At the r2SCAN level, a rhodium substitutional on gallium in ordered Ga0.875Al0.125As in F-43m, No. 216 (ordered compound, not a random alloy, Wyckoff site 4a, 4 × As at d_avg = 2.46 Å) shows a shortest Rh–As bond length, q = -1 of 2.36 Å, a distance of the Rh atom from the lattice site, charge -1 of 0.08 Å, a shortest Rh–As bond length, q = -2 of 2.40 Å and a distance of the Rh atom from the lattice site, charge -2 of 0.10 Å.